Calculated properties

[SCAN] Tl-2212 (TBCCO-2212): spin magnetic moment of Cu = 0.52 Bohr magnetons